Calculations on arsenic monosulfide [C2/m, #12] with DFT-LDA yield a density of states within about 0.4 eV of the Fermi energy of 0.146 states/eV per atom.
Calculations on Mg2HfZr3In6 [I4mm, #107] (at 4.5 GPa) with r²SCAN yield a length of lattice vector a of 4.384 angstrom, a c of 26.09 angstrom, a D_calc of 7.878 g/cm^3, a mean distance to the closest neighbouring atom of 3.075 angstrom, a shortest Mg–X distance (X in the first shell) of 3.076 angstrom and a d_max from Mg to its first coordination shell of 3.100 angstrom.
Calculations on CaLi2In [Fm-3m, #225] with HSE yield a density of states within about 0.2 eV of the Fermi energy of 0.537 states/eV per atom and a ⟨v_F⟩ of 5.090 10⁵ m/s.
With GLLB-SC, we obtain for In4Se5S [Cm, #8] (+2.4% uniaxial strain along [010]) a calculated E_g of 1.18 eV.
Calculations on Ag2BC2 [I4/mmm, #139] with HSE yield an elastic tensor component C33 of 38.93 GPa, an elastic tensor component C44 of 4.27 GPa and a Poisson's ratio (Hill) of 0.340.
With PET-MAD-S 1.6 (machine-learned potential), we obtain for InAuSb2 [Cmmm, #65] a ΔE_f of -0.05 eV per atom.
Calculations on HfCu2Al [P63/mmc] with GGA-PBEsol yield a minimum optical phonon frequency ω_min at the Γ point (imaginary modes negative) of 99.98 cm^-1, a phonon contribution to the basal-plane electrical resistivity at room temperature of 22.49 μΩ-cm, a phonon resistivity ρ_ph parallel to c at room temperature of 19.77 μΩ-cm, a λ_e-ph of 0.242 and a 300 K electron mean free path of 9.071 nm.
With GGA-PBEsol, we obtain for SrPb5Te6 [C2/m, #12] (on the lattice of SrCa5Te6) (remark: without LO-TO splitting) an ω_max(Γ) of 142 cm^-1.
With SevenNet-0+D3(BJ) (machine-learned potential), we obtain for MgAcSnBr [R-3m] an elastic tensor component C11 of 48.52 GPa, an elastic tensor component C12 of 32.06 GPa, an elastic tensor component C13 of 27.69 GPa, an elastic tensor component C33 of 43.26 GPa and an elastic tensor component C44 of 11.15 GPa.
Calculations on LiZnSbO4 [I-4, #82] with PBEsol+U yield a K_0 of 46 GPa.
Calculations on Cs4SSe [R-3m, #166] with GGA-PBEsol yield a ΔE_f of -1.09 eV per atom.
Calculations on Al3NAs2 [I-4m2, #119] (+4.5% biaxial strain in the (001) plane) with PET-MAD-S 1.6+D3(BJ) (machine-learned potential) yield an average κ_L at room temperature of 13.96 W/m-K, a phonon thermal conductivity perpendicular to the c-axis at room temperature of 15.92 W/m-K and an average κ_L at room temperature (isotopically pure) of 13.96 W/m-K.
With GGA-PBEsol, we obtain for Heusler TiCu2In [Fm-3m, #225] a λ_e-ph of 0.272 and a 300 K electron mean free path of 6.659 nm.
Calculations on Sc6RhP2 [P-62m, #189] with N12 yield a ΔE_f of -0.86 eV per atom.
Calculations on lanthanum yttrium oxide [P-6m2, #187] with r²SCAN (remark: without LO-TO splitting) yield an ω_max(Γ) of 615 cm^-1.
With r2SCAN+D4, we obtain for In4AlPAs4 [Imm2] a hole effective mass (harmonic mean over directions) of 0.129 m_0.
With r²SCAN, we obtain for Cr6PdPtN2 [Fm-3m] (+2.25% shear strain between [001] and [110]) a spin polarization near E_F of 46.05 % and a τ_shear of 2.602 GPa.
With HSE, we obtain for Ba4SrAu2S7O [Cm] a shortest Ba–X distance (X in the first shell) of 2.551 angstrom and a d_max from Ba to its first coordination shell of 3.650 angstrom.
Calculations on calcium peroxide [C2/c, #15] (+3% uniaxial strain along [010], other dimensions held) with DD-RSH-CAM yield a calculated E_g of 7.89 eV.
With optB88-vdW, we obtain for TaMoPt2 [Cmmm] (remark: doubtful: it includes the strain energy of another functional's geometry) a ΔE_f of -0.50 eV per atom.
Calculations on TiGe [Pnma, #62] with r²SCAN yield an atomic volume of 15.9 Å³ per atom.
Calculations on 2H delafossite silver aluminate with QSGW yield a calculated direct band gap of 5.140 eV.
With DFT-LDA, we obtain for Cu2ZnHfS4 [I-42m, #121] (-0.8% biaxial strain in the (001) plane) a calculated direct band gap of 1.171 eV.
With r2SCAN+D4, we obtain for zinc gallate [Imma, #74] a ΔE_f of -2.01 eV per atom.